Computed values

1. Yb3(PO4)2 (R-3m): DFT (PBE) formation energy per atom -2.69 eV atom⁻¹
2. cesium bismuth sulfide (Cs2Bi4S7) (C2/m, No. 12): r2SCAN meta-GGA formation energy per atom -0.70 eV atom⁻¹
3. rubidium gold antimonide (Rb3Au3Sb2) (R-3m, No. 166): r2SCAN+rVV10 formation energy per atom -0.51 eV atom⁻¹
4. Mn2SbO6 (P42/mnm, No. 136): r2SCAN meta-GGA formation energy per atom -1.86 eV atom⁻¹
5. gadolinium magnesium selenide (Gd2MgSe4) (I-42d, No. 122): r2SCAN meta-GGA formation energy per atom -1.91 eV atom⁻¹
6. lithium aluminum vanadium oxide (Li5Al3V2O10) (P1, No. 1): r2SCAN+U formation energy per atom -2.78 eV atom⁻¹
7. calcium vanadium technetium oxide (Ca2VTcO6) (P21/c, No. 14): r2SCAN+U formation energy per atom -2.72 eV atom⁻¹
8. K2GeO2F2 (I4/mmm): r2SCAN+rVV10 formation energy per atom -2.38 eV atom⁻¹
9. YMn3O6 (Pmc21): r2SCAN meta-GGA formation energy per atom -2.52 eV atom⁻¹
10. Sc-Fe-Be compound Sc2Fe3Be (P63/mmc, No. 194): r2SCAN meta-GGA formation energy per atom -0.11 eV atom⁻¹
11. gadolinium copper sulfide (GdCu3S3) (R-3, No. 148): r2SCAN meta-GGA formation energy per atom -1.00 eV atom⁻¹
12. potassium sodium magnesium fluoride (KNaMg2F6) (Fm-3m, No. 225): r2SCAN meta-GGA formation energy per atom -3.52 eV atom⁻¹